First-principles data

Calculations on an O atom (neighbours Ga at 1.86 Å (which has 4 O), Ga at 1.89 Å (4 O), Ga at 2.00 Å (4 O); 2.58 Å from the defect) at an O vacancy holding one H (charge +1; as H on metal; the missing O was bonded to 2 Ga and 1 Zn; nearest metals Ga at 1.7 Å, Zn at 1.8 Å, Ga at 3.0 Å, Zn at 3.3 Å and Ga at 3.5 Å) in amorphous oxide of Ga and Zn in the atomic ratio 2:1 with HSE06 on r2SCAN geometries (remark: such values missed their lab check; a learned potential made the glass) yield a nuclear quadrupole coupling constant C_Q of ¹⁷O of 5.50 MHz and an electric-field-gradient (EFG) asymmetry η of 0.12. With r²SCAN, we obtain for an O atom (bonded to 1 In and 2 Ga; 3.90 Å from the defect) at an O vacancy (charge +2; the missing O was bonded to 3 In and 1 Ga; nearest metals In at 2.3 Å, Ga at 2.4 Å, In at 2.5 Å, In at 3.2 Å and Ga at 3.5 Å) in amorphous oxide of In and Ga in the atomic ratio 2:1 (remark: such values missed their lab check; a learned potential made the glass) a nuclear quadrupole coupling constant C_Q of ¹⁷O of 6.11 MHz and an electric-field-gradient (EFG) asymmetry η of 0.57. With LAK on r2SCAN geometries, we obtain for an O atom (bonded to 1 In, 2 Ga and 1 Zn; to 2 In, 1 Ga and 1 Zn without the defect; 2.89 Å from the defect) at an O vacancy with one H 6.8 Å away (charge +1; as H on metal; the missing O was bonded to 2 In, 1 Ga and 1 Zn; the metals nearest to the vacant site are Zn at 1.9 Å, In at 1.9 Å, Ga at 2.3 Å, In at 2.5 Å and In at 3.4 Å) in amorphous oxide with a metal composition of In:Ga:Zn = 3:2:1 (remark: such values missed their lab check; a learned potential made the glass; includes a lasting rearrangement of the glass) a nuclear quadrupole coupling constant C_Q of ¹⁷O of 3.83 MHz. With r²SCAN, we obtain for an O atom (bonded to 3 Ga; 3.16 Å from the defect) at an O vacancy holding one H (charge +1; as H on metal; the missing O was bonded to 1 In and 2 Ga; nearest metals Ga at 1.6 Å, In at 2.2 Å, Ga at 2.8 Å, In at 3.4 Å and Ga at 3.6 Å) in amorphous oxide of In and Ga in the atomic ratio 1:1 (remark: such values missed their lab check; a learned potential made the glass; includes a lasting rearrangement of the glass) a nuclear quadrupole coupling constant C_Q of ¹⁷O of 4.41 MHz and an electric-field-gradient (EFG) asymmetry η of 0.52. Calculations on an O atom (neighbours Ga at 1.78 Å (which has 3 O), Zn at 1.94 Å (4 O), Zn at 2.05 Å (4 O); 2.56 Å from the defect) at an O vacancy (charge +2; the missing O was bonded to 1 Ga and 2 Zn; nearest metals Zn at 2.1 Å, Zn at 2.1 Å, Ga at 2.5 Å, Zn at 2.9 Å and Zn at 3.3 Å) in amorphous oxide of Ga and Zn in the atomic ratio 1:2 with r²SCAN (remark: such values missed their lab check; a learned potential made the glass; includes a lasting rearrangement of the glass) yield a nuclear quadrupole coupling constant C_Q of ¹⁷O of 3.73 MHz and an electric-field-gradient (EFG) asymmetry η of 0.50. With LAK on r2SCAN geometries, we obtain for an O atom (bonded to 1 In and 2 Ga; to 2 In and 2 Ga without the defect; 3.20 Å from the defect) at an O vacancy holding two H (charge 0; as two H on metals; the missing O was bonded to 2 In and 1 Ga; nearest metals Ga at 1.9 Å, Ga at 2.7 Å, In at 2.9 Å, Ga at 3.2 Å and In at 3.3 Å) in amorphous oxide of In and Ga in the atomic ratio 1:2 (remark: such values missed their lab check; a learned potential made the glass) a nuclear quadrupole coupling constant C_Q of ¹⁷O of 3.88 MHz. With HSE06 on r2SCAN geometries, we obtain for an O atom (bonded to 1 In, 2 Ga and 1 Zn; 3.87 Å from the defect) at an O vacancy (charge +2; the missing O was bonded to 3 Ga; nearest metals Ga at 2.3 Å, Ga at 2.3 Å, Ga at 2.9 Å, Zn at 3.0 Å and Ga at 3.0 Å) in amorphous In-Ga-Zn oxide (In:Ga:Zn = 1:4:1) (remark: such values missed their lab check; a learned potential made the glass; includes a lasting rearrangement of the glass) a nuclear quadrupole coupling constant C_Q of ¹⁷O of -2.60 MHz. Calculations on an O atom (bonded to 1 Ga and 2 Zn; 3.23 Å from the defect) at an O vacancy holding one H (charge -1; as H on metal; the missing O was bonded to 1 Ga and 2 Zn; nearest metals Zn at 1.4 Å, Ga at 1.8 Å, Zn at 2.0 Å, Zn at 3.4 Å and In at 3.6 Å) in amorphous oxide with a metal composition of In:Ga:Zn = 1:1:4 with HSE06 on r2SCAN geometries (remark: such values missed their lab check; a learned potential made the glass; it may ionize in a larger cell; metals trap two of the electrons, and in HSE06 such forms are almost never as stable as charge +1) yield a nuclear quadrupole coupling constant C_Q of ¹⁷O of 5.66 MHz. Calculations on an O atom (bonded to 2 In and 1 Zn; to 2 In and 2 Zn without the defect; 3.45 Å from the defect) at interstitial H (charge -1; as H on metal; nearest metals In at 2.0 Å, In at 2.1 Å, In at 2.8 Å, In at 3.0 Å and Zn at 3.0 Å) in amorphous In-Zn oxide (In:Zn = 2:1) with LAK on r2SCAN geometries (remark: such values missed their lab check; a learned potential made the glass; usually not the lowest form at this charge; includes a lasting rearrangement of the glass) yield a nuclear quadrupole coupling constant C_Q of ¹⁷O of 3.02 MHz. Calculations on an O atom (bonded to 1 In and 2 Ga; 3.51 Å from the defect) at an O vacancy with one H 2.3 Å away (charge -1; as H on metal; the missing O was bonded to 1 In and 2 Ga; the metals nearest to the vacant site are Ga at 1.7 Å, In at 1.7 Å, Ga at 2.2 Å, Zn at 3.2 Å and In at 3.2 Å) in amorphous oxide with a metal composition of In:Ga:Zn = 2:1:1 with r²SCAN (remark: such values missed their lab check; a learned potential made the glass; it may ionize in a larger cell; metals trap two of the electrons, and in HSE06 such forms are almost never as stable as charge +1) yield a nuclear quadrupole coupling constant C_Q of ¹⁷O of 4.78 MHz and an electric-field-gradient (EFG) asymmetry η of 0.25. Calculations on an O atom (bonded to 2 In and 1 Ga at 1.94 to 2.09 Å) in amorphous In-Ga-Zn oxide (In:Ga:Zn = 1:2:1) (defect-free, quenched sample 5) with r2SCAN with semicore states (remark: such values missed their lab check; a learned potential made the glass) yield a nuclear quadrupole coupling constant C_Q of ¹⁷O of 5.64 MHz. Calculations on an O atom (bonded to 2 Ga and 1 Zn; 3.42 Å from the defect) at an O vacancy holding one H (charge +1; as H on metal; the missing O was bonded to 1 Ga and 3 Zn; nearest metals Ga at 1.8 Å, Zn at 2.0 Å, Zn at 2.3 Å, Zn at 2.8 Å and Ga at 3.4 Å) in amorphous In-Ga-Zn oxide (In:Ga:Zn = 1:3:6) with LAK on r2SCAN geometries (remark: such values missed their lab check; a learned potential made the glass) yield a nuclear quadrupole coupling constant C_Q of ¹⁷O of 3.65 MHz. Calculations on an O atom (bonded to 2 Ga and 2 Zn; to 2 Ga and 1 Zn without the defect; 2.93 Å from the defect) at an O vacancy holding one H (charge +1; as H on metal; the missing O was bonded to 1 Ga and 2 Zn; nearest metals Zn at 1.6 Å, Zn at 1.9 Å, Ga at 2.8 Å, Ga at 3.2 Å and Ga at 3.4 Å) in amorphous Ga-Zn oxide (Ga:Zn = 1:1) with r²SCAN (remark: such values missed their lab check; a learned potential made the glass; includes a lasting rearrangement of the glass; the sign means little, as η is near 1) yield a nuclear quadrupole coupling constant C_Q of ¹⁷O of -3.26 MHz and an electric-field-gradient (EFG) asymmetry η of 0.96. Calculations on an O atom (bonded to 2 Ga and 1 Zn; 2.97 Å from the defect) at an O vacancy (charge +2; the missing O was bonded to 2 In, 1 Ga and 1 Zn; nearest metals In at 2.3 Å, In at 2.6 Å, Zn at 2.7 Å, Ga at 2.7 Å and In at 3.4 Å) in amorphous oxide with a metal composition of In:Ga:Zn = 2:3:1 with r²SCAN (remark: such values missed their lab check; a learned potential made the glass) yield a nuclear quadrupole coupling constant C_Q of ¹⁷O of 6.08 MHz and an electric-field-gradient (EFG) asymmetry η of 0.25. With HSE06 on r2SCAN geometries, we obtain for an O atom (bonded to 2 In and 2 Zn; 2.48 Å from the defect) at interstitial H (charge -1; as H on metal; nearest metals In at 1.8 Å, Zn at 1.9 Å, In at 2.8 Å, Zn at 2.9 Å and In at 2.9 Å) in amorphous In-Zn oxide (In:Zn = 5:1) (remark: such values missed their lab check; a learned potential made the glass; usually not the lowest form at this charge) a nuclear quadrupole coupling constant C_Q of ¹⁷O of 2.67 MHz. With HSE06 on r2SCAN geometries, we obtain for an O atom (bonded to 1 In and 2 Ga; 2.21 Å from the defect) (the lower in coupling of 2 such) at an O vacancy (charge +2; the missing O was bonded to 3 Ga; nearest metals Ga at 1.8 Å, Ga at 1.9 Å, Ga at 3.3 Å, Ga at 3.5 Å and Ga at 3.6 Å) in amorphous oxide of In and Ga in the atomic ratio 1:5 (remark: such values missed their lab check; a learned potential made the glass; includes a lasting rearrangement of the glass; the sign means little, as η is near 1) a nuclear quadrupole coupling constant C_Q of ¹⁷O of -3.24 MHz. With LAK on r2SCAN geometries, we obtain for an O atom (of a hydroxyl; neighbours Zn at 1.94 Å (which has 4 O), Zn at 2.02 Å (4 O), Zn at 2.12 Å (4 O); H at 0.975 Å; 0.97 Å from the defect) at an O vacancy holding two H (charge +2; as one H on metal and a hydroxyl; the missing O was bonded to 1 Ga and 3 Zn; nearest metals Ga at 1.7 Å, Zn at 2.1 Å, Zn at 2.1 Å, Zn at 2.3 Å and Zn at 3.4 Å) in amorphous oxide of Ga and Zn in the atomic ratio 1:5 (remark: such values missed their lab check; a learned potential made the glass) a nuclear quadrupole coupling constant C_Q of ¹⁷O of -6.47 MHz and an electric-field-gradient (EFG) asymmetry η of 0.40. Calculations on an O atom (bonded to 4 Zn; 2.67 Å from the defect) at interstitial H (charge -1; as H on metal; nearest metals Zn at 1.7 Å, Zn at 1.7 Å, Zn at 1.9 Å, Zn at 3.1 Å and Zn at 3.2 Å) in amorphous oxide of In and Zn in the atomic ratio 1:5 with r²SCAN (remark: such values missed their lab check; a learned potential made the glass; usually not the lowest form at this charge) yield a nuclear quadrupole coupling constant C_Q of ¹⁷O of -2.20 MHz and an electric-field-gradient (EFG) asymmetry η of 0.63. Calculations on an O atom (bonded to 3 Ga; 2.65 Å from the defect) at an O vacancy (charge +2; the missing O was bonded to 3 Ga; nearest metals Ga at 1.8 Å, Ga at 2.1 Å, Ga at 2.4 Å, Ga at 2.8 Å and Ga at 3.3 Å) in Ga2O3 (amorphous) with LAK on r2SCAN geometries (remark: such values missed their lab check; a learned potential made the glass; the structure isn't a minimum in HSE06; includes a lasting rearrangement of the glass) yield a nuclear quadrupole coupling constant C_Q of ¹⁷O of 4.54 MHz. Calculations on an O atom (bonded to 2 Ga and 1 Zn; 3.24 Å from the defect) at an O vacancy (charge 0; the missing O was bonded to 2 Ga and 1 Zn; nearest metals Ga at 1.5 Å, Ga at 1.7 Å, Zn at 2.0 Å, Zn at 3.5 Å and Ga at 3.6 Å) in amorphous oxide with a metal composition of In:Ga:Zn = 1:1:2 with LAK on r2SCAN geometries (remark: such values missed their lab check; a learned potential made the glass) yield a nuclear quadrupole coupling constant C_Q of ¹⁷O of 4.52 MHz. Calculations on an O atom (bonded to 3 In; 3.54 Å from the defect) at an O vacancy (charge 0; the missing O was bonded to 4 In; nearest metals In at 1.8 Å, In at 1.9 Å, In at 2.2 Å, In at 2.9 Å and In at 3.5 Å) in In2O3 (amorphous) with r²SCAN (remark: such values missed their lab check; a learned potential made the glass; it may ionize in a larger cell) yield a nuclear quadrupole coupling constant C_Q of ¹⁷O of 5.10 MHz and an electric-field-gradient (EFG) asymmetry η of 0.33. Calculations on an O atom (bonded to 3 Ga at 1.85 to 2.06 Å) in amorphous In-Ga oxide (In:Ga = 3:1) (defect-free, quenched sample 8) with r2SCAN with semicore states (remark: such values missed their lab check; a learned potential made the glass) yield a nuclear quadrupole coupling constant C_Q of ¹⁷O of 5.05 MHz. With r2SCAN with semicore states, we obtain for an O atom (bonded to 2 In and 2 Zn at 1.97 to 2.24 Å) in amorphous oxide of In and Zn in the atomic ratio 1:1 (defect-free, quenched sample 6) (remark: such values missed their lab check; a learned potential made the glass) a nuclear quadrupole coupling constant C_Q of ¹⁷O of 3.25 MHz. With LAK on r2SCAN geometries, we obtain for an O atom (bonded to 3 Ga at 1.82 to 1.88 Å) in amorphous Ga-Zn oxide (Ga:Zn = 5:1) (defect-free, quenched sample 7) (remark: such values missed their lab check; a learned potential made the glass) a nuclear quadrupole coupling constant C_Q of ¹⁷O of 5.02 MHz. With HSE06 on r2SCAN geometries, we obtain for an O atom (bonded to 2 Ga and 1 Zn; 2.79 Å from the defect) at an O vacancy with one H 3.2 Å away (charge -1; as H on metal; the missing O was bonded to 1 In, 1 Ga and 2 Zn; the metals nearest to the vacant site are Ga at 1.5 Å, In at 1.9 Å, Zn at 2.2 Å, In at 3.0 Å and In at 3.6 Å) in amorphous oxide with a metal composition of In:Ga:Zn = 2:1:2 (remark: such values missed their lab check; a learned potential made the glass; metals trap two of the electrons, and in HSE06 such forms are almost never as stable as charge +1) a nuclear quadrupole coupling constant C_Q of ¹⁷O of 5.17 MHz. With HSE06 on r2SCAN geometries, we obtain for an O atom (bonded to 2 In and 1 Ga; 3.35 Å from the defect) at an O vacancy with one H 3.1 Å away (charge -1; as H on metal; the missing O was bonded to 1 In, 2 Ga and 1 Zn; the metals nearest to the vacant site are Zn at 1.6 Å, In at 2.0 Å, Ga at 2.3 Å, In at 3.2 Å and Ga at 3.4 Å) in amorphous InGaZnO4 of low density (5.24 g/cm³) (remark: such values missed their lab check; a learned potential made the glass; it may ionize in a larger cell; metals trap two of the electrons, and in HSE06 such forms are almost never as stable as charge +1) a nuclear quadrupole coupling constant C_Q of ¹⁷O of 6.42 MHz. With LAK on r2SCAN geometries, we obtain for an O atom (bonded to 2 In and 2 Zn; 3.97 Å from the defect) at interstitial H (charge -1; as H on metal; nearest metals Zn at 1.6 Å, Zn at 1.7 Å, Ga at 2.5 Å, Zn at 2.5 Å and Ga at 3.0 Å) in amorphous oxide with a metal composition of In:Ga:Zn = 2:1:3 (remark: such values missed their lab check; a learned potential made the glass; usually not the lowest form at this charge) a nuclear quadrupole coupling constant C_Q of ¹⁷O of 2.91 MHz. With LAK on r2SCAN geometries, we obtain for an O atom (bonded to 4 Zn at 1.90 to 2.05 Å) in amorphous oxide of In and Zn in the atomic ratio 1:3 (defect-free, quenched sample 7) (remark: such values missed their lab check; a learned potential made the glass) a nuclear quadrupole coupling constant C_Q of ¹⁷O of 1.59 MHz.